| crystal | system | theory | remark | result |
|---|---|---|---|---|
| α-cristobalite SiO2(101) with single silanols (one OH per surface Si) at 4.9 per nm² | reaction O-Mo(NtBu)2(NMe2)* + H → O-Mo(NtBu)2(NMeCH2)* + H2 (hydrogen abstraction by a radical; following O-H* + Mo(NtBu)2(NMe2)2 → O-Mo(NtBu)2(NMe2)* + HNMe2; the grafted Mo is bonded to one O of the surface), 1.63 nm² surface cell | r²SCAN+rVV10 | not checked against measurements; no saddle was found | activation barrier (from the start of the path) 0.00 eV; overall barrier (largest rise from any state to a later one, desorption included) 0.05 eV |
| H-covered Si(111) with one adatom bound to each topmost Si | etch step (*Si)SiH2Cl + HF(g) + H2O(g) → *SiH + H2O(g) + SiH2ClF(g) (HF breaking the last Si-Si back bond, with H2O as the proton's relay), 1.15 nm² surface cell | r²SCAN+rVV10 | this method missed its lab check on barriers | activation barrier (from the adsorbed state) 1.04 eV; transition-state energy (relative to the separated reactants) 0.31 eV; reverse barrier (from the adsorbed products) 1.82 eV; overall barrier (largest rise from any state to a later one, desorption included) 1.04 eV |